Computed values

the gas-phase protonolysis (CH3C5H4)Pt(CH3)3 + CH₃SH → Pt(CH₃S)(CH₃)₃ + CH3C5H5 (MeCpH: 1-methylcyclopentadiene) was studied in ωB97X-D3(BJ), where its interatomic distance R(Pt-S) of the newly created bond in the first product equals 2.29 Å, its Mayer bond order (MBO) of the newly formed Pt–S bond in the first product equals 0.94, its Pt Hirshfeld charge (first product) equals 0.45 e, its length of the new hydrogen–carbon bond in the second reaction product equals 1.11 Å and its MBO of the newly formed H–C bond in product 2 equals 0.92.